Calculations on Ag$_{3}$Cd [P6$_{3}$/mmc] (-1% uniaxial strain along [11-20]) with PET-OMat-S (machine-learned potential) yield a strain energy of 0.312 meV/atom and an applied uniaxial stress (σ > 0 for tension) of -0.571 GPa.
With rev-vdW-DF2, we obtain for WMo$_{3}$S$_{6}$Te$_{2}$ [Imm2] (+3% biaxial strain in the (010) plane) a strain energy of 23.91 meV/atom and an average in-plane stress (σ$_{xx}$ + σ$_{yy}$)/2 (tensile > 0) of 6.204 GPa.
With PET-OMat-S (machine-learned potential), we obtain for Ce$_{2}$Cl$_{3}$Br$_{3}$ [Pm] (-2.4% uniaxial strain along [010]) a strain energy of 1.297 meV/atom and an applied uniaxial stress (σ > 0 for tension) of -0.586 GPa.
Calculations on ErPt$_{5}$ [P6/mmm] (-1.6% uniaxial strain along [11-20]) with MACE-MPA-0 (machine-learned potential) yield a strain energy of 2.889 meV/atom and an applied uniaxial stress (σ > 0 for tension) of -3.234 GPa.